Computed values

- tetragonal ZrCo2Al5 (I4/mmm): DFT (r2SCAN) electrons per atom (filled shells, Zr 4d) 3.5, band centre from the Fermi level (filled shells, Zr 4d) -2.13 eV, electrons per atom (filled shells, Co 3d) 8.1, band centre from the Fermi level (filled shells, Co 3d) -1.83 eV, electrons per atom (filled shells, Al 3p) 2.2, band centre from the Fermi level (filled shells, Al 3p) -3.74 eV